Compound  Case  Functional  Remark  max. H depth relative to the highest host atom (positive below, negative above) [Å]  Shortest distance reached between the projectile and any carbon atom [Å]  Shortest distance reached between the projectile and any hydrogen atom [Å]  Shortest distance reached between the projectile and any oxygen atom [Å]  Shortest distance reached between the projectile and any silicon atom [Å]  Peak recoil kinetic energy of any single O atom in the slab [eV]
amorphous SiO2 grafted with 4.1 Si-CH3 per nm²  one impact of a neutral 25 eV H atom, incidence along the normal, b = 1.28 Å to H at height 1.7 Å above the top and b = 1.40 Å to C at height 0.8 Å above the top, aimed 0.1 Å from the highest Si atom, slab at 0 K  r2SCAN molecular dynamics  the pseudopotentials make the closest collision's repulsion too low; one trajectory, not a mean; a learned potential made the glass  -0.25  1.45  1.29  1.36  0.71  1.08